Q: What does DFT-r2SCAN give for FeRuBi2O6 (space group R3, #146) (-2% (0001) biaxial strain)?
A: The net magnetic moment μ is 0.48 μ_B/atom.

Q: What does r²SCAN+rVV10 give for cubic TiSrO3 (space group Pm-3m, #221) (-1% [110] uniaxial strain)?
A: The strain-induced change in total energy is 1.155 meV per atom and the uniaxial stress (+ tensile, − compressive) is -3.134 GPa.